## FeB-type HfSi (Pnma), (100) surface, 13.6 Å film
LDA results
near-Fermi-level density of states (DOS, window half-width ≈ 0.2 eV): 0.478 states/eV per atom

## O4 Si1 Sn1, (010) slab, ~10 Å slab cut parallel to the {110} planes of the tetragonal parent structure
r2SCAN+D3(BJ)-ATM results
E_vac − E_VBM: 7.31 eV

## Mo, (110) facet, slab thickness = 17.9 Å
PW91 results
remark: doubtful: it includes the strain energy of another functional's geometry
γ_surf: 2.89 J/m^2
expt.: Mo (Im-3m): mean surface energy = 1.96 J/m² (solid-vapor, at the melting point)

## monoclinic Al5 As3 In1 P3 (Cm)
PET-OMat-S (machine-learned potential) results
G_H: 39.90 GPa
Young's modulus (Voigt–Reuss–Hill average): 100.8 GPa
highest Γ-point phonon frequency of the simulation cell: 425.3 cm-1
enthalpy of mixing ΔH_mix from the Cm end members In₂PAs and Al₂PAs: 7.707 meV/atom
isotropic Poisson ratio (VRH): 0.263
H_V (empirical estimate): 6.024 GPa